Simulation summary

Ag3Cu2Au3 (P-4m2, No. 115), (001) plane strained biaxially by +1.5%
functional: MACE-MPA-0 (machine-learned potential)
energy relative to the unstrained cell: 1.769 meV/atom
mean in-plane stress, positive in tension: 1.068 GPa

NiCo3Si8 (Pmmm, No. 47), (001) plane strained biaxially by +2%
functional: GFN1-xTB (tight binding)
energy relative to the unstrained cell: 6.892 meV/atom
mean in-plane stress, positive in tension: 3.355 GPa

TiTa3Si8 (C222, No. 21), uniaxial strain ε = -2.4% along [010]
functional: MACE-MPA-0 (machine-learned potential)
energy relative to the unstrained cell: 10.16 meV/atom
uniaxial stress, positive in tension: -9.503 GPa

SnTiS4, two-dimensional crystal, strained +2% along both in-plane axes
functional: PET-OMat-S (machine-learned potential)
energy relative to the unstrained cell: 7.205 meV/atom
mean in-plane stress, positive in tension: 1.486 N/m

Fe2BiTiO6 (R3, No. 146), -2.25% [0001] uniaxial strain, lateral dimensions fixed
functional: SevenNet-0 (machine-learned potential)
remark: not the ground state
energy relative to the unstrained cell: 2.596 meV/atom
uniaxial stress, positive in tension: -3.108 GPa

Si2GeSn (P-4m2, No. 115), (001) plane strained biaxially by -2.4%
functional: DFT (PBE)
energy relative to the unstrained cell: 11.08 meV/atom
mean in-plane stress, positive in tension: -3.056 GPa

Fe3MoSr4O12 (P4/mmm, No. 123), uniaxial strain ε = +1.5% along [100]
functional: DFT (PBEsol)
remark: doubtful
energy relative to the unstrained cell: 1.483 meV/atom

Cu6Sn5 (C2/c), +3% biaxial strain in the (001) plane, other dimensions held
functional: MACE-MPA-0 (machine-learned potential)
energy relative to the unstrained cell: 15.62 meV/atom
mean in-plane stress, positive in tension: 4.172 GPa

Sn4Cu9Ag3 (Pm, No. 6), uniaxial strain ε = +3% along [001]
functional: SevenNet-l3i5 (machine-learned potential)
energy relative to the unstrained cell: 1.869 meV/atom
uniaxial stress, positive in tension: 1.252 GPa

GaInP2 (Pmn2_1, No. 31), (001) plane strained biaxially by -1.5%
functional: DFT (r2SCAN)
energy relative to the unstrained cell: 3.885 meV/atom
mean in-plane stress, positive in tension: -1.853 GPa

Sn2Ge2SeS2Te (Pm, No. 6), uniaxial strain ε = -1.6% along [001]
functional: rev-vdW-DF2
energy relative to the unstrained cell: 1.003 meV/atom
uniaxial stress, positive in tension: -0.722 GPa

Co2IrTa (P4/mmm, No. 123), [110]–[001] shear strain: +2.25%
functional: PET-OMat-S (machine-learned potential)
energy relative to the unstrained cell: 3.931 meV/atom
shear stress: 4.238 GPa

MoSeTe (P-6m2), +3.6% shear strain between [11-20] and [1-100]
functional: optB88-vdW
energy relative to the unstrained cell: 5.103 meV/atom
shear stress: 1.861 GPa

SnRuSr2O6 (I4/m, No. 87), (100) plane strained biaxially by -0.5%
functional: MACE-MPA-0 (machine-learned potential)
remark: not the ground state
energy relative to the unstrained cell: 0.497 meV/atom
mean in-plane stress, positive in tension: -1.203 GPa

Ni5Pt3CoFe3 (Pmm2, No. 25), (001) plane strained biaxially by +1%
functional: PET-OMat-S (machine-learned potential)
energy relative to the unstrained cell: 1.869 meV/atom
mean in-plane stress, positive in tension: 2.389 GPa

Cu2H2OS (Pm, No. 6), uniaxial strain ε = -0.8% along [010]
functional: DFT (PBE)
energy relative to the unstrained cell: 0.123 meV/atom
uniaxial stress, positive in tension: -0.382 GPa